Calculated properties

formula & case & method & remark & energy of the segregated solute minus that of the solute on a substitutional site in bulk NiSi [eV] \\
\hline
Mn substituting for Si at the (110) twin boundary in MnP-type NiSi & substituting on the most compressed Si site, one solute atom per 0.68 nm² & DFT-r2SCAN & not checked against measurements & -0.71 \\